Calculations on Rb2Cu3PaCl12 (rubidium copper protactinium chloride) (space group C2/m, #12) with r2SCAN+U+rVV10 yield a number of electrons in occupied 4p states per Rb atom of 6.0, an occupied Rb 4p band centre relative to EF of -10.61 eV, a number of electrons in occupied 3d states per Cu atom of 9.5, an occupied Cu 3d band centre relative to EF of -3.58 eV, a number of electrons in occupied 6d states per Pa atom of 2.5 and a number of electrons in occupied 5f states per Pa atom of 1.6.
With r²SCAN, we obtain for intermetallic Mn2Pt3Zn (space group P4/mmm, #123) a density of states at the Fermi energy including spin-orbit interaction of 0.19 per eV per atom and a cohesive energy per atom with spin-orbit coupling (SOC) of 4.59 eV per atom.
With r²SCAN, we obtain for BaCaRh2N2 (barium calcium rhodium nitride) (space group P-4m2, #115) a plasma energy ħω_p of 4.93 eV, an rms Fermi velocity ⟨v_F²⟩^(1/2) of 6.81 ×10⁵ m/s, a product of electrical resistivity ρ and carrier mean free path λ of 14.1 ×10⁻¹⁶ Ω m², a plasma frequency along the direction where it is lowest of 1.77 eV, a plasma frequency along the direction where it is highest of 5.90 eV and a ρλ product along the best axis of 9.95 ×10⁻¹⁶ Ω m².
With r2SCAN shifted to the HSE06 gap, we obtain for Rb2GeO2S (space group P-1, #2) a zero-frequency electronic refractive index of 1.74, an electronic dielectric constant of 3.03, a n at 589 nm of 1.78, a birefringence in the long-wavelength limit of 0.144, a 589 nm birefringence of 0.161 and a νd of 31.
With r²SCAN, we obtain for intermetallic MgTiPtZn (space group F-43m, #216) a bulk modulus of 140 GPa.
With r2SCAN+rVV10, we obtain for CsP15 (cesium phosphide) (space group P-1, #2) an effective mass of electrons in the layer plane of 0.97 mₑ, a me* (DOS) of 1.2 mₑ, an effective density of states in the conduction band at 300 K of 3.4e+19 per cm³, a ΔE to next CB of 0.12 eV, an effective mass of a hole (m*h) of 3.4 mₑ and an intralayer hole effective mass of 2.7 mₑ.
With r2SCAN+rVV10, we obtain for PdBi2 (space group Fm-3m) an imaginary part of the interband dielectric function at 0.5 eV of 131, an imaginary part of the interband dielectric function at 0.75 eV of 88, an imaginary part of the interband dielectric function at 1 eV of 32, an imaginary part of the interband dielectric function at 1.25 eV of 18, an imaginary part of the interband dielectric function at 1.5 eV of 15 and an imaginary part of the interband dielectric function at 2 eV of 22.
Calculations on Pa2CoC2 (space group I4/mmm) with r²SCAN yield a ΔHf of -0.5 eV per atom.
With r²SCAN, we obtain for A15 V3Al a plasma energy ħω_p of 2.62 eV, an rms Fermi velocity ⟨v_F²⟩^(1/2) of 2.02 ×10⁵ m/s and a product of electrical resistivity ρ and carrier mean free path λ of 16.4 ×10⁻¹⁶ Ω m².
With r²SCAN, we obtain for KYbP3O9 (space group P-6c2, #188) a P–O nearest-neighbor distance of 1.49 angstrom, an Yb–O nearest-neighbor distance of 2.35 angstrom and a K–O nearest-neighbor distance of 2.79 angstrom.
Calculations on Pd5CuGe (palladium copper germanide) (space group C2/c, #15) with r²SCAN yield a mean net atomic charge of Pd from Bader analysis of -0.16 e, a mean net atomic charge of Cu from Bader analysis of 0.20 e and a mean net atomic charge of Ge from Bader analysis of 0.62 e.
With r2SCAN+rVV10, we obtain for Rb2Li2HfTe4 (rubidium lithium hafnium telluride) (space group C222, #21) a hole effective mass along the b axis of 0.54 mₑ, a hole effective mass along the c axis of 0.77 mₑ and a hole effective mass along the a axis of 0.91 mₑ.